Simulation summary

We ran HSE06-D3(BJ)//r2SCAN+rVV10 on the reaction PH3 → PH2* + H* (opening one of the surface's Si-Ge bonds) on Si0.5Ge0.5(100)-(2×1), with one H on each dimer atom (1.22 nm² cell) (remark: r2SCAN+rVV10 missed its lab check on barriers; one random arrangement of the alloy) and found that its reaction barrier from the adsorbed state is 1.57 eV and its ΔE_TS (vs. separated reactants) is 1.24 eV.
When the reaction Si-H* + BuSH → Si-SBu* + H2 (BuSH = butanethiol) on α-cristobalite SiO2(101) with 4.9 Si-H per nm² (1.63 nm² cell) is calculated with ωB97M-V//r2SCAN+rVV10 (remark: r2SCAN+rVV10 missed its lab check on barriers), the reaction barrier from the adsorbed state is 2.25 eV and the ΔE_TS (vs. separated reactants) is 1.78 eV.
We ran r2SCAN+rVV10 on the etch step *Al + *OH + HF(g) → *Al-F + H2O(g) (HF turning OH into H2O) on OH/H-terminated AlN(101̄0) (one OH per surface Al, one H per surface N) (computational cell spanning 0.93 nm² in the surface plane) (remark: not checked against measurements; the surface is metastable, as it has a lower form) and found that its activation energy E_a with respect to the adsorbed reactant state is 0.30 eV, its transition state energy E_TS referenced to the free reactants is -0.50 eV, its reverse barrier from the adsorbed products is 0.42 eV and its largest forward energy span between any two states of the reaction profile, including desorption is 0.49 eV.
When the reaction Ga(CH3)3(g) → Ga(CH3)2* + CH3* (dissociative adsorption; Ga(CH3)2 goes to the N rest atom and CH3 to the Ga adatom) at an adatom and the nearest rest atom (bare Ga and bare N) on clean GaN(0001̄) surface with gallium adatoms in a (2×2) arrangement (cell cross-section 1.05 nm² parallel to the surface) is calculated with rev-vdW-DF2//r2SCAN+rVV10 (remark: r2SCAN+rVV10 missed its lab check on barriers), the energy barrier measured from the adsorbed state is 0.02 eV, the relative energy of the transition state (zero = separated reactants) is -1.76 eV and the reverse reaction barrier is 1.36 eV.